Formula	Symmetry	Theory	Result
monoclinic InGa₃Ge₂S₂	C2, No. 5	r2SCAN	magnetic moment 0.0 Bohr magnetons per atom
orthorhombic HfSiAs	Pnma, No. 62	r2SCAN	shear modulus 71 GPa; modulus of elasticity 181 GPa
rhombohedral Ti₄S₉	R3̄m, No. 166	r²SCAN+rVV10	exfoliation energy 24.4 meV Å⁻²; exfoliation energy without dispersion correction 7.2 meV Å⁻²
rhombohedral Ba₂Ni₉B₆	R3̄c, No. 167	r2SCAN	shear modulus 51 GPa; modulus of elasticity 138 GPa